Simulation summary

Crystal & Space group & Method & Cell volume per atom [Å³/atom] \\
\hline
Rb$_2$InMnP$_2$ & Cmce & DFT-PBE & 35 \\